DFT results

Compound; Space group; Case; Theory; Result; experimental value
γ-InSe; R3m; -2% uniaxial strain along [1-100]; HSE06+D3; "computed direct band gap 1.359 eV; strain energy Es 2.360 meV per atom; uniaxial stress (tension positive) -1.232 GPa"; unstrained InSe (rhombohedral, R3m): smallest direct gap = 1.35 eV
CaLiP; P63/mmc; -; N12-SX; computed direct band gap 2.322 eV; -
VRb3O4; I-42m; on the lattice of K3VO4; r²SCANh; computed direct band gap 5.032 eV; -
GaIn2P2Sb; I-4m2; -; evGW0@r²SCAN; computed direct band gap 0.847 eV; -